1. SrCaAu2Zn in Imm2: MS-PBEl electronic DOS in a window of about ±0.2 eV centered on the Fermi energy 0.452 states/eV per atom
2. Al2 La2 Se1 in R-3m: LDA electronic DOS in a window of about ±0.2 eV centered on the Fermi energy 0.390 states/eV per atom